Simulation summary

compound  system  method  remark  result
vacancy-compensated Mg-doped Pca2₁ ZrO2, Mg on 6.25% of cation sites and vacancies on 3.12% of O sites  (111)-oriented film at 0% epitaxial strain, biaxial, one Zr30Mg2O62 special quasirandom structure, uniform switching through the t-phase  r²SCAN  not checked against measurements; the tetragonal structure is distorted  ferroelectric switching barrier 14.9 meV per formula unit; end-point energy difference of the switching path (final minus initial) at fixed dopant arrangement 1.0 meV per formula unit; Ps along c (ΔP/2) 42.8 μC cm⁻²
Mg/Hf co-substituted wurtzite AlN with cation-site fractions of 8.33% Mg and 8.33% Hf  (0001) film, +2% biaxial strain, one Al40Mg4Hf4N48 SQS, lowest-barrier unconstrained switching path found, 48 f.u.  r²SCAN+rVV10  not checked against measurements  ferroelectric switching barrier 71.0 meV per formula unit
vacancy-compensated Mg-doped Pca2₁ HfO2, Mg on 6.25% of cation sites and vacancies on 3.12% of O sites  biaxially strained (0%) (111) film, single Hf30Mg2O62 SQS, coherent polarization reversal, O-crossing path through Pbcm (cation planes traversed)  PBEsol  not checked against measurements  ferroelectric switching barrier 169.4 meV per formula unit; end-point energy difference of the switching path (final minus initial) at fixed dopant arrangement 17.6 meV per formula unit; Ps along c (ΔP/2) 68.9 μC cm⁻²
vacancy-compensated Er-doped Pca2₁ ZrO2, Er on 6.25% of cation sites and vacancies on 1.56% of O sites  biaxially strained (-2%) (001) film, single Zr30Er2O63 SQS, coherent polarization reversal, O-crossing path through Pbcm (cation planes traversed)  PBEsol  not checked against measurements  ferroelectric switching barrier 121.6 meV per formula unit; end-point energy difference of the switching path (final minus initial) at fixed dopant arrangement 1.8 meV per formula unit; Ps along c (ΔP/2) 65.8 μC cm⁻²
vacancy-compensated Zn-doped Pca2₁ Hf0.5Zr0.5O2, Zn on 3.12% of cation sites and vacancies on 1.56% of O sites  (111)-oriented film at 0% epitaxial strain, biaxial, one Zr16Hf15ZnO63 special quasirandom structure, uniform switching through the t-phase  HSE06 on r²SCAN+rVV10 geometries  not checked against measurements  ferroelectric switching barrier 45.0 meV per formula unit
vacancy-compensated Tb-doped Pca2₁ ZrO2, Tb on 6.25% of cation sites and vacancies on 1.56% of O sites  σ = 0, one Zr30Tb2O63 SQS supercell, coherent polarization reversal with polar/spacer layer exchange  HSE06 on r²SCAN+rVV10 geometries  not checked against measurements  ferroelectric switching barrier 20.5 meV per formula unit
vacancy-compensated Be-doped Pca2₁ HfO2, Be on 3.12% of cation sites and vacancies on 1.56% of O sites  biaxially strained (-2%) (001) film, single Hf31BeO63 SQS, coherent polarization reversal, O-crossing path through Pbcm (cation planes traversed)  HSE06 on r²SCAN+rVV10 geometries  not checked against measurements  ferroelectric switching barrier 167.7 meV per formula unit
vacancy-compensated Na-doped wurtzite ZnO (Na on 4.17% of cation sites, vacancies on 2.08% of O sites)  σ = 0, Zn46Na2O47 SQS (one configuration), lowest path found for P reversal of 48 f.u., no constraint on the path  HSE06 on r²SCAN+rVV10 geometries  not checked against measurements  ferroelectric switching barrier 44.9 meV per formula unit
Ti-doped polar orthorhombic HfO2 (Pca2₁) with Ti on 12.5% of cation sites  (111)-oriented film at +2% epitaxial strain, biaxial, one Hf28Ti4O64 special quasirandom structure, uniform switching through the t-phase  PBEsol  not checked against measurements; the tetragonal structure is distorted  ferroelectric switching barrier 50.4 meV per formula unit; end-point energy difference of the switching path (final minus initial) at fixed dopant arrangement 8.2 meV per formula unit; Ps along c (ΔP/2) 45.2 μC cm⁻²
Sc,Mo-codoped polar orthorhombic HfO2 (Pca2₁) with 6.25% Sc and 3.12% Mo on the cation sites  σ = 0, Hf29Sc2MoO64 SQS (one configuration), lowest path found for P reversal of 32 f.u., no constraint on the path  LDA  not checked against measurements  ferroelectric switching barrier 57.1 meV per formula unit
Mg/Mo co-substituted wurtzite AlN with cation-site fractions of 6.25% Mg and 2.08% Mo  σ = 0, Al44Mg3MoN48 SQS (one configuration), lowest path found for P reversal of 48 f.u., no constraint on the path  HSE06 on r²SCAN+rVV10 geometries  not checked against measurements  ferroelectric switching barrier 73.1 meV per formula unit
wurtzite Al0.67Sc0.33N with substitutional Zn (4.17% of cations) and substitutional O (4.17% of anions)  no applied stress, one quasirandom Al30Sc16Zn2N46O2 supercell, single-domain homogeneous reversal by way of the h-BN-type structure  r²SCAN  not checked against measurements  ferroelectric switching barrier 96.6 meV per formula unit; end-point energy difference of the switching path (final minus initial) at fixed dopant arrangement 6.7 meV per formula unit
As-doped wurtzite Al0.75Sc0.25N (2.08% anion substitution)  no applied stress, one quasirandom Al36Sc12N47As supercell, single-domain homogeneous reversal by way of the h-BN-type structure  HSE06 on r²SCAN+rVV10 geometries  not checked against measurements  ferroelectric switching barrier 163.2 meV per formula unit
vacancy-compensated Ba-doped Pca2₁ Hf0.5Zr0.5O2, Ba on 3.12% of cation sites and vacancies on 1.56% of O sites  (001) film, +3% biaxial strain, one Zr16Hf15BaO63 SQS, lowest-barrier unconstrained switching path found, 32 f.u.  PBEsol  not checked against measurements  ferroelectric switching barrier 34.5 meV per formula unit
polar orthorhombic (Pca21) Hf0.5Zr0.5O2 with Ca on 3.12% of the cation sites and Ta on 6.25% of the cation sites  stress-free, one quasi-random Zr15Hf14Ta2CaO64 cell, uniform polarization reversal through the tetragonal structure  HSE06 on r²SCAN+rVV10 geometries  not checked against measurements  ferroelectric switching barrier 52.2 meV per formula unit
wurtzite-structure ZnO with 2.08% cation-site occupancy by tin and 2.08% charge-compensating metal-site vacancies  σ = 0, Zn46SnO48 SQS (one configuration), lowest path found for P reversal of 48 f.u., no constraint on the path  HSE06 on r²SCAN+rVV10 geometries  not checked against measurements  ferroelectric switching barrier 45.6 meV per formula unit
vacancy-compensated La-doped Pca2₁ HfO2, La on 6.25% of cation sites and vacancies on 1.56% of O sites  (001) film, +3% biaxial strain, one Hf30La2O63 SQS, lowest-barrier unconstrained switching path found, 32 f.u.  HSE06 on r²SCAN+rVV10 geometries  not checked against measurements  ferroelectric switching barrier 44.4 meV per formula unit
Pca2₁ ZrO2 with 6.25% La on cation sites and 3.12% H on anion sites  σ = 0, Zr30La2O62H2 SQS (one configuration), homogeneous P reversal through P4_2/nmc  LDA  not checked against measurements  ferroelectric switching barrier 46.9 meV per formula unit; end-point energy difference of the switching path (final minus initial) at fixed dopant arrangement 34.8 meV per formula unit; Ps along c (ΔP/2) 49.4 μC cm⁻²
vacancy-compensated Nd-doped Pca2₁ HfO2, Nd on 6.25% of cation sites and vacancies on 1.56% of O sites  biaxially strained (+2%) (111) film, single Hf30Nd2O63 SQS, coherent polarization reversal, O-crossing path through Pbcm (cation planes traversed)  LDA  not checked against measurements  ferroelectric switching barrier 162.8 meV per formula unit; end-point energy difference of the switching path (final minus initial) at fixed dopant arrangement -1.6 meV per formula unit; Ps along c (ΔP/2) 69.3 μC cm⁻²
P-doped wurtzite AlN (8.33% anion substitution)  stress: 0, cell: Al48P4N44, polarization reversal path: lowest found without constraints, formula units switched: 48  PBEsol  not checked against measurements  ferroelectric switching barrier 83.8 meV per formula unit
polar orthorhombic (Pca21) ZrO2 with V on 6.25% of the cation sites and N on 3.12% of the anion sites  stress-free, one quasi-random Zr30V2O62N2 cell, uniform polarization reversal with oxygen crossing the cation planes, through Pbcm  HSE06 on r²SCAN+rVV10 geometries  not checked against measurements  ferroelectric switching barrier 156.6 meV per formula unit
Zn/Ti co-substituted wurtzite AlN with cation-site fractions of 16.7% Zn and 16.7% Ti  Al32Zn8Ti8N48 SQS (one configuration), (0001) film strained biaxially by 0%, homogeneous +P to -P or reverse switching through the layered hexagonal structure  HSE06 on r²SCAN+rVV10 geometries  not checked against measurements  ferroelectric switching barrier 331.9 meV per formula unit
polar orthorhombic Hf0.5Zr0.5O2 whose cation sites are 6.25% La and 3.12% Ce, with 1.56% of the O sites vacant to compensate  unstressed, one Zr15Hf14La2CeO63 SQS, uniform polarization inversion, SA-type oxygen displacement across the cation planes, Pbcm structure on the path  r²SCAN  not checked against measurements  ferroelectric switching barrier 147.8 meV per formula unit; end-point energy difference of the switching path (final minus initial) at fixed dopant arrangement 0.1 meV per formula unit; Ps along c (ΔP/2) 69.6 μC cm⁻²
polar orthorhombic (Pca21) ZrO2 with Gd on 12.5% of the cation sites and F on 6.25% of the anion sites  stress-free, one quasi-random Zr28Gd4O60F4 cell, uniform polarization reversal with oxygen crossing the cation planes, through Pbcm  HSE06 on r²SCAN+rVV10 geometries  not checked against measurements  ferroelectric switching barrier 153.2 meV per formula unit